DFT results

1. InBAs2 [P-4m2, tetragonal]: PBE+D3(BJ) (remark: doubtful) average DOS within approximately ±0.2 eV of the Fermi level 0.046 states/eV per atom
2. AgCu2Sb [F-43m], at 2 GPa: PBEsol average DOS within approximately ±0.2 eV of the Fermi level 0.332 states/eV per atom, mean Fermi velocity ⟨v_F⟩ 6.269 10⁵ m/s
3. Re2Cr [P-3m1]: r2SCAN average DOS within approximately ±0.2 eV of the Fermi level 0.946 states/eV per atom, mean Fermi velocity ⟨v_F⟩ 4.580 10⁵ m/s
4. HfTa2Nb2C5 [Imm2, orthorhombic]: PBE average DOS within approximately ±0.2 eV of the Fermi level 0.296 states/eV per atom
5. FeP [P63/mmc]: WC average DOS within approximately ±0.2 eV of the Fermi level 0.861 states/eV per atom, mean Fermi velocity ⟨v_F⟩ 3.167 10⁵ m/s
6. TiReS3Se [P3m1, trigonal], cell parameters taken from WReS3Se: PBE+D3(BJ) average DOS within approximately ±0.2 eV of the Fermi level 0.637 states/eV per atom, spin polarization around the Fermi energy 24.57 %, maximum atom-resolved spin moment 0.424 Bohr magnetons
7. Ti2HfCN2 [P3m1, trigonal], (0001) in-plane biaxial strain of +2.4%, no out-of-plane cell relaxation: PBE average DOS within approximately ±0.2 eV of the Fermi level 0.363 states/eV per atom
8. HfTi3Si2Ge2 [Pm, monoclinic]: vdW-DF-cx average DOS within approximately ±0.2 eV of the Fermi level 0.287 states/eV per atom
9. Ti2Nb2CN3 [I4/mmm, tetragonal]: LDA average DOS within approximately ±0.2 eV of the Fermi level 0.407 states/eV per atom
10. gray antimony (Sb), (0001)-plane biaxial strain: -1%: LDA+SOC (remark: doubtful) average DOS within approximately ±0.2 eV of the Fermi level 0.085 states/eV per atom
11. CrTi2HfN4 [Pmmm, orthorhombic], (001)-plane biaxial strain: -2%: PBEsol average DOS within approximately ±0.2 eV of the Fermi level 0.370 states/eV per atom, spin polarization around the Fermi energy -4.12 %, maximum atom-resolved spin moment 1.702 Bohr magnetons, E(ε) − E(0) 15.07 meV atom⁻¹, ⟨σ_∥⟩ (tension positive) -12.54 GPa
12. Ag6GaBi [Pmm2], -2.25% biaxial strain in the (001) plane: PBEsol average DOS within approximately ±0.2 eV of the Fermi level 0.292 states/eV per atom, ⟨σ_∥⟩ (tension positive) -2.666 GPa